DFT results

Compound, Space group, Method, Drude plasma frequency [eV], rms Fermi velocity ⟨v_F²⟩^(1/2) [×10⁵ m/s], Bulk resistivity × electron mean free path [×10⁻¹⁶ Ω m²], Lowest Drude plasma frequency [eV], Largest principal value of ωp [eV], Product of resistivity and electron mean free path along the most favourable axis [×10⁻¹⁶ Ω m²]
CeAuPb, P63/mmc, r²SCAN, 1.71, 2.98, 57.1, 1.27, 1.89, 48.9